Simulation summary

1. Ta3PdPt2 [P4/mmm]: PBEsol calculated band gap 0.00 eV
2. ordered Sc₀.₂₅Ga₀.₅Al₀.₂₅N [Pm]: GW (G₀W₀@PBE) calculated band gap 3.90 eV
3. NaPdAu₃C₆N₆ [P312], P = 4 GPa: r2SCAN calculated band gap 0.00 eV
4. CuPN₂ [I4̄2d], -2.4% strain applied along the [001] axis: r2SCAN calculated band gap 2.10 eV
5. C₂N₄O₄Te₃ [C2/c]: rVV10 calculated band gap 0.32 eV
6. W₂MoCo₂Ni₇ [C2/m], -1.5% equibiaxial strain in (010): HSE12s calculated band gap 0.00 eV
7. Nb₂PtLi₃ [Pmm2]: HSE06 calculated band gap 0.00 eV
8. hexagonal tungsten disilicide [P6₂22], -1.6% strain applied along the [11̄00] axis: LDA+SOC calculated band gap 0.00 eV; vs experiment: WSi2 (hexagonal, P6222): band gap 0.4 eV (film, resistivity vs temperature)
9. CoPd₅ [Cmmm]: LDA (VWN) calculated band gap 0.00 eV
10. ordered Hg₀.₅Cd₀.₅S₀.₅Te₀.₂₅Se₀.₂₅ [P4/mmm]: PBEsol calculated band gap 0.00 eV
11. La₄NiPdN₄ [Cmmm], ε_biax = +3.6% in the (001) plane, all other strains zero: PBEsol+DMFT calculated band gap 0.00 eV
12. Mg₃Pt₂Al₄ [C2/m], constrained to the Mg₃Pt₂Ga₄ lattice: TPSS calculated band gap 0.00 eV
13. LuCuO₂ [R3̄m]: r2SCAN calculated band gap 2.75 eV
14. Ti₄CoAl₃ [Cm], -0.5% equibiaxial strain in (001): HSE06 calculated band gap 0.00 eV
15. PbLa₂Nb₂O₉ [I4/mmm]: PBE0 calculated band gap 3.41 eV
16. Fe2Co3PtNi2 [Cmmm]: HSE06 calculated band gap 0.00 eV
17. manganese silicon telluride [P3̄1c], P = 6 GPa: HSE06 (remark: not the ground state) calculated band gap 0.00 eV
18. Zr6RuSe [P-1]: HSE06 calculated band gap 0.00 eV
19. Co₂NiIr₂Al₅ [P1̄]: HSE06 calculated band gap 0.00 eV
20. CrPd₅Cu₂ [I4/mmm]: PBEsol+DMFT (remark: not the ground state) calculated band gap 0.00 eV
21. C8H20Cl4Se2Sn [P21/c]: LDA calculated band gap 2.54 eV
22. BaMgAg₂As₂O₈ [P3̄], constrained to the BaMgAg₂V₂O₈ lattice: N12-SX calculated band gap 3.52 eV
23. Au₂CdGeS₃Se [Cm]: SCAN calculated band gap 0.55 eV
24. SnPt₃Te₈ [P3̄m1]: M06-SX calculated band gap 0.00 eV
25. In₂GaBNP₃ [P1], +2% equibiaxial strain in (010): r2SCAN0 calculated band gap 1.54 eV
26. C₂₈H₁₆S₂ [P2₁/c], P = 4.5 GPa: SCC-DFTB+LJ (tight binding) calculated band gap 1.88 eV
27. ordered TaSnS₃.₅Se₀.₅ [P3m1], P = 1 GPa: v2-sregTM calculated band gap 0.00 eV
28. ordered Cu₃Sn₀.₅Ge₀.₅ [P4/mmm]: HSE06 calculated band gap 0.00 eV
29. Ge₇Si₄C₃ [R3m], ε_biax = +2.4% in the (0001) plane, all other strains zero: r2SCAN calculated band gap 0.00 eV
30. YCrRh₆ [P4/mmm], constrained to the YCrPt₆ lattice: LDA calculated band gap 0.00 eV
31. ScPt5In2 [I4/mmm]: SCAN+rVV10 calculated band gap 0.00 eV
32. Pt₃Ni [P4/mmm], -0.8% strain applied along the [001] axis: PBEsol+SOC calculated band gap 0.00 eV